Simulation summary

LaPO4 (space group P6222), (21-30) surface, ending in O (out of LaPO6) over O, half a plane of La2P2O2, O, LaPO5 (out of LaPO6) and O, from the bulk band edges | r2SCAN meta-GGA | electron affinity 2.0 eV